Calculated properties

Calculations on a Si atom (bonded to 1 H at 1.50 Å and 3 O at 1.60 to 1.71 Å; bonded to the added H; 2.6 Å into the amorphous SiO2 from the electrode's outer plane) at H on O's site (2.0 Å into the amorphous SiO2 from the electrode's outer plane) in a stack of TiN(001)/a-SiO2/TiN(001) stack with 1.7 extra O atoms per nm² with r²SCAN ΔSCF (remark: atoms' shifts narrowly missed their lab check; one small model of the interface; the frozen core made Si's shifts 12% too large in test molecules) yield a Si 2p core-level shift relative to the same atom in the defect-free structure of -0.59 eV.

With r²SCAN with HSE06 band edges, we obtain for a substitutional Nb impurity at the Pb site (Nb_Pb) in rhombohedral ordered PbZr0.5Ti0.5O3 (R3m) (Wyckoff 3a site, 9-fold coordinated by O, mean neighbour distance 2.77 Å) (remark: a lower state may be missing) a most positive stable charge state of 3 e.

With r²SCAN+rVV10, we obtain for zinc cluster containing 5 atoms, supported on silver(111) (best structure from the search, no reaction with the substrate) (remark: this method missed its lab check) an average adatom–adatom binding energy per atom of the cluster, isolated-adatom reference (positive = attractive) of 0.27 eV, a dissociation energy for loss of one atom as an isolated adatom of 0.52 eV, a per-atom energy with the bulk metal as zero of 0.34 eV, a binding energy per atom relative to free atoms (positive = bound) of 1.35 eV and an energy to split into supported clusters of 3 and 2 atoms of 0.61 eV.

With r2SCAN, we obtain for a Ga atom (bonded to 4 O; 3.18 Å from the defect) at an O vacancy (charge +2; the missing O was bonded to 3 In; nearest metals In at 2.1 Å, In at 2.2 Å, In at 2.4 Å, Ga at 3.2 Å and In at 3.3 Å) in InGaZnO4 in the amorphous phase (remark: such values missed their lab check; a learned potential made the glass; the sign means little, as η is near 1) a ⁷¹Ga C_Q of -14.6 MHz and an asymmetry parameter of the nuclear quadrupole interaction of 0.92.

Calculations on a C atom (in C8H20N2OTa; bonded to N and 3 C) of the adsorbed product of the step O-Ta(NtBu)(NEt2)2* + H2O → O-Ta(NtBu)(NEt2)(OH)* + HNEt2 (earlier: Ta(NtBu)(NEt2)3 binds at O-H and loses NEt2 as HNEt2) on amorphous Ta2O5 bearing 4.7 OH groups per square nanometer (at a coverage of 0.79/nm²) with r²SCAN+rVV10 (remark: one small patch, and a learned potential made the glass; the surface is metastable, as it has a lower form; the product may have lower forms) yield a length of the C–N bond of 1.44 Å, a C-C bond distance of 1.53 Å and a height above the topmost non-hydrogen atom of the adsorbate-free surface of 0.0 Å.

With PBEsol on HSE06 geometries, we obtain for interstitial H (charge +1; 0.1 Å into the amorphous SiO2 from the interface at the N face (000-1) of GaN; nearest its centre are H at 0.0 Å, N at 1.0 Å and O at 2.3 Å) in a stack of GaN/SiO2 heterostructure formed on the polar surfaces of GaN (remark: atoms' shifts narrowly missed their lab check; one small model of the interface) a mean initial-state N 1s core-level shift (CLS) in binding energy due to the defect for 2 atoms at 3.3 Å from its centre (lower in value of 2 inequivalent sets there) of 0.23 eV and a defect-induced ΔEB(N 1s) (initial state, one atom 3.3 Å from the defect center, higher of 2 distinct values there) of 0.42 eV.

With r²SCAN+rVV10, we obtain for the reaction Hf* + 4 F* + 4 CH3OH(g) → Hf(OCH3)4(g) + 4 HF(g) at the added Hf atom (originally bonded to 6 F) on HfF4(100) with one added HfF4 unit (cell area 1.52 nm²) (remark: this method missed its lab check on which materials etch) an overall reaction energy per atom removed of 4.00 eV.

Calculations on a defect pair of a substitutional W impurity at the Hf site and interstitial H (W_Hf–H_i) in ordered Hf0.5Zr0.5O2 (Pc) (M_tot = 2 μ_B at q = +1, M_tot = 1 μ_B at q = 0, metastable state at q = 0) with HISS yield a configuration-coordinate difference ΔQ between the q = +1 and q = 0 equilibrium geometries of 3.30 amu^½ Å and a maximum atomic displacement between charge states +1 and 0 of 0.22 Å.

Calculations on scission of surface-bound Mo(CH2CHCH2)4 into surface-bound Mo(CH2CHCH2)3 and CH2CHCH2 on Mo(110) predosed with H to 11.4 atoms/nm² (A = 1.75 nm²) with rev-vdW-DF2 yield a transition-state Mo–C bond length for the bond being broken of 2.78 Å, an imaginary frequency of the transition state (magnitude, rigid slab) of 45 1/cm, a net QTAIM charge on the adsorbate in the transition state of -1.48 e and a zero-point energy correction to the forward activation energy of -0.02 eV.

Calculations on the gas-phase abstraction Co(EtCp)2 + H → Co(cyclo[C(CHCH3)CHCHCHCH])(EtCp) + H2 with PBE0-D3(BJ)//ωB97X-D3(BJ) (remark: the same calculation in ωB97M-V missed its lab check on transition metals' reaction enthalpies) yield an enthalpy change from reactants to products at 298 K of -74.0 kJ mol⁻¹.

With PBEsol ΔSCF on r²SCAN+rVV10 geometries, we obtain for a C atom (in CH2; bonded to 2 H, and to 3 W of the surface) of the adsorbed product of the step Me* → CH2* + H* (earlier: Me is adsorbed alone) on bare W(110) surface (at a coverage of 0.88/nm²) (remark: not checked against measurements; the product may have lower forms) a shift in C 1s core ionisation energy (binding energy plus adsorbate-free surface work function) relative to carbon attached to 4 H in CH4 gas of -2.16 eV.

With HSE06 ΔSCF on r²SCAN+rVV10 geometries, we obtain for a Cl atom (bonded to Zr of the surface; accepting an H bond from O) of reacted SiMe3Cl (split into C3H9Si (on O) and Cl (on Zr)) on ZrO2(001) (monoclinic, hydroxylated, bridging OH at 7.5 nm⁻²) (at a coverage of 0.93/nm²) (remark: its lab check passed, but had no case like this; other products may be lower) a BE(Cl 2p3/2) relative to E_vac of the surface prior to adsorption (single-line experimental calibration) of 202.64 eV.